DFT results

At the EAM (force field) level, Co12TiTa3 (Immm) shows a polycrystalline shear wave velocity of 2.506 km s⁻¹ and a Debye temperature from elastic wave velocities of 362.1 K.
According to PBEsol, Zn substituting for Cu (4-fold site) in Cu4O3 (I41/amd) (1 in 16) (remark: doubtful: it relaxed to a cell whose proportions differ from the given one's by over 8%) has a substitution energy of -1.2 eV.
At the HSE06+D3(BJ) level, a neutral O interstitial (O_i) in VMo2WS8 (P-6m2) (supercell size: 36 atoms) shows a DOS near EF (about ±0.4 eV) of 0.038 states/eV per atom, a spin polarization around the Fermi energy of 1.51 %, a total magnetic moment per cell of 3.025 μ_B and a largest on-site spin moment of 1.086 μ_B.
At the r2SCAN level, the (101) face of YMg5 (P4/mmm) (film thickness 10.0 Å) shows a surface energy γ of 0.9 J/m^2.
According to r2SCAN, Te replacing Se (TeSe) (site 2 of 3) in Sn3HfS5Se3 (Cm) (sublattice concentration 1/6) has a substitution energy of 0.6 eV.
According to HISS, the (001) surface of Ca2PN3 (Cmce) (11.2 Å film) has an ionization energy of 5.1 eV.
At the HSE12s level, W4Ti2CN5 (P3m1) shows a DOS near EF (about ±0.4 eV) of 0.338 states/eV per atom.
According to PBEsol, a neutral Te-site vacancy (VTe) (site 2 of 2) in Y6Si2AsTe3 (P-1) (36-atom cell, chemical potentials of the pure elements) has an E_f of 3.8 eV.
At the r2SCAN level, a neutral Y-site vacancy (VY) (site 2 of 2) in Cu4Y3Si2 (C2/m) (27-atom cell, chemical potentials of the pure elements) shows an E_f of 4.3 eV.
According to HSE06, the (110) face of Ga2MoTi3 (P4/mmm) (film thickness 4.5 Å) has a work function of 4.7 eV.
According to LDA, the (010) surface of Ga4AlP3Sb2 (Cm) (4.0 Å film) (remark: doubtful: it includes the strain energy of another functional's geometry) has a surface energy γ of 0.6 J/m^2.
At the SevenNet-0 (machine-learned potential) level, MoTi4 (P21/m) (remark: doubtful: it relaxed to a cell whose proportions differ from the given one's by over 8%) shows a V/N of 17 A^3/atom.